Computed values

* SrPt2Cd2 in I4/mmm: r²SCAN formation energy -0.65 eV per atom